Crystal & Space group & Functional & Density of states within about 0.2 eV of the Fermi level [states/eV per atom] \\
\hline
SnY$_{3}$C & Pm-3m & r2SCAN+SOC & 0.439 \\